Computed values

* C1 Mo1 V1 (No. 156): HSEsol density of states within about 0.2 eV of the Fermi level 0.382 states/eV per atom, mean Fermi velocity 5.954 10⁵ m/s
* Au3 Cu2 Pd3 (No. 71): PET-MAD-S 1.6 (machine-learned potential) shear modulus (Hill average) 43.92 GPa, Young's modulus (Hill average) 119.0 GPa, Poisson's ratio (Hill average) 0.355, longitudinal speed of sound in a polycrystal 3.707 km/s, transverse speed of sound in a polycrystal 1.758 km/s, elastic Debye temperature 238.0 K